Computed values

CuNi₂Sn (P4/mmm), ordered P4/mmm structure with 33% unlike-atom pairs
functional: DFT (PBEsol)
calculated E_gap: 0.00 eV

MgTiO3 (C2/c)
functional: optB88-vdW
remark: doubtful
hole eff. mass (directional harmonic avg.): 3.382 m_0

C₂NbSi (P6₃mc)
functional: PET-OMat-S (machine-learned potential)
remark: without LO-TO splitting
highest-frequency Γ mode without LO–TO splitting: 708 cm-1

MgO₄Zn₃ (P3m1), uniaxial strain ∥ [0001]: +4.5%
functional: PET-OMAD-S (machine-learned potential)
average volume per atom: 12.0 Å^3/atom

GeSi2N4 (R3m), +2.4% uniaxial strain along [1-100]
functional: mBJ
calculated E_gap: 3.64 eV

ZnWO4, sheet, +1% biaxial strain in its plane
functional: DFT (PBEsol)
electron affinity (EA): 4.18 eV

Ni2NBr (P3m1)
functional: revPBE
average volume per atom: 15.0 Å^3/atom

corundum-type In₂O₃, (0001) in-plane biaxial strain of +2%, no out-of-plane cell relaxation
functional: PBE+D3(BJ)
calculated smallest direct gap: 0.765 eV
observed: unstrained In2O3 (Ia-3): band gap 2.6 eV